Within transition-state theory on r2SCAN+rVV10, the reaction Mo(NMe2)4 → C8H23MoN4* + H* (by C-H scission; Mo(NMe2)4 = tetrakis(dimethylamido)molybdenum) at a full inhibitor layer of (dimethylamino)trimethylsilane (bound by SiMe3(NMe2) → SiC5H14N* + ½ H2; 2.0 per nm²) on bare Mo(110) slab (surface cell area 1.54 nm², p = 10 Pa) (remark: not checked against measurements; assumes that the H is carried off; with estimated vibrations) is found to have a log₁₀ of the net reaction rate per surface site (s⁻¹) at 150 °C, side reactions ignored of -12.5, a log₁₀ of the net reaction rate per surface site (s⁻¹) at 250 °C, side reactions ignored of -11.1 and a log₁₀ of the net reaction rate per surface site (s⁻¹) at 350 °C, side reactions ignored of -10.2.